Calculated properties

Task: estimate the r²SCAN+rVV10 result for (Be, O)-codoped rock-salt GaN with 2.08% of the cations replaced by Be and 2.08% of the anions by O (cell and ions relaxed to zero stress, single Ga₄₇BeN₄₇O SQS cell).
Answer: mean Bader charge of Ga 1.77 e, mean Bader charge of Be 1.74 e, mean Bader charge of N -1.77 e and mean Bader charge of O -1.39 e

Task: estimate the r²SCAN+rVV10 result for rocksalt-structured GaN with 25% of its cation sites taken by Ca and 25% by Ti (cell and ions relaxed to zero stress, single Ga₂₄Ca₁₂Ti₁₂N₄₈ SQS cell).
Answer: mean Bader charge of Ga 1.63 e, mean Bader charge of Ti 2.06 e, mean Bader charge of Ca 1.44 e and mean Bader charge of N -1.69 e

Q: What does r²SCAN+rVV10 give for (Zn, Zr)-codoped w-GaN with Zn on 25% and Zr on 25% of cation sites (cell and ions relaxed to zero stress, single Ga₂₄Zn₁₂Zr₁₂N₄₈ SQS cell)?
A: The mean Bader charge of Ga is 1.64 e, the mean Bader charge of Zn is 1.10 e, the mean Bader charge of Zr is 2.30 e and the mean Bader charge of N is -1.67 e.

Task: estimate the r²SCAN+rVV10 result for Zn/Hf co-substituted GaN in the layered hexagonal phase, kept flat, with cation-site fractions of 12.5% and 12.5%, respectively (cell and ions relaxed to zero stress, single Ga₃₆Zn₆Hf₆N₄₈ SQS cell).
Answer: mean Bader charge of Ga 1.69 e, mean Bader charge of Hf 2.37 e, mean Bader charge of Zn 1.14 e and mean Bader charge of N -1.71 e